1. GeO2 (Fdd2), wavelength: 160, thickness: 2000, diameter: 50, bias: 3, gap: HSE06, bands: semilocal: HSE06, with r2SCAN's spin-orbit correction calculated band gap in the photodiode 5.46 eV
2. B6P (R-3m), (10-10) surface: DFT-r2SCAN surface energy 3.45 J/m2
3. LiCuIn2Te4 (No. 82): DFT-r2SCAN volume 31.7 Å³/atom
4. lithium orthoborate (No. 14): DFT-r2SCAN electronic permittivity by r2SCAN 2.54
5. K2NiO2 (No. 139): r2SCAN+U bulk modulus 34 GPa
6. BiZn2VO6 (No. 2): the Bethe-Salpeter equation for an X-ray absorption spectrum (on r2SCAN's bands) (remark: at one of O's 6 sites) cross-section at the first peak of the O K edge by the Bethe-Salpeter equation 1.99 Mb
7. In2ZrSe3 (P21/m), (10-1) surface: DFT-r2SCAN ionization energy 4.81 eV
8. C14 Laves phase TaCo2: DFT-r2SCAN (remark: the magnetic order is undecided) largest atomic moment 1.70 μB, magnetisation 0.96 T, size of the spin polarisation at Fermi level 10 %, lead of parallel spins over the best other order 2 meV per magnetic atom